MACE-MPA-0 (machine-learned potential) gives SnCSi$_2$O$_8$ (Pm, monoclinic) a volume of 11.6 Å^3/atom.
GFN1-xTB (tight binding) predicts that WMoS$_3$Se (Cm, monoclinic) (-0.75% biaxial strain in the (100) plane) (remark: doubtful: it relaxed to a cell whose proportions differ from the given one's by over 8%) has a m$_e$* of 0.98 m0.
LDA gives Pb$_2$LaTaO$_6$ (C2/m, monoclinic) a m$_e$* of 0.36 m0.
As measured, WN (hexagonal, P-6m2) has a density of 15940 kg/m³. PBEsol predicts that WN (C2/m, monoclinic) has a theoretical density of 15.37 g cm⁻³, an average distance from each atom to its closest neighbor of 2.066 angstrom, an a of 4.082 angstrom, a lattice parameter b of 3.925 angstrom, a unit cell dimension c of 5.447 angstrom and a β (conventional cell) of 101.7 degrees.
PBE gives CaPb$_2$PSb (P3m1, trigonal) an elastic constant C$_{33}$ of 31.54 GPa and an elastic constant C$_{44}$ of 5.82 GPa.
LAK gives SiGe (P$\bar{3}$m1, trigonal) (+4.5% biaxial strain in the (0001) plane, other dimensions held) a strain energy E$_s$ of 54.55 meV atom⁻¹ and a mean biaxial stress (tension positive) of 7.917 GPa.
r²SCAN predicts that HfRuP (P-62m) has a DOS within ~0.2 eV of E$_F$ of 0.563 states/eV per atom.
In experiments on BaF2 (Fm-3m), the smallest direct gap is 11.0 eV (fluorite, single crystal, Γ15-Γ1 interband transition, above exciton peak, reflection spectra). GW (G₀W₀@PBE) predicts that cubic BaF$_2$ (Fm$\bar{3}$m, cubic) has a calculated smallest direct gap of 9.764 eV.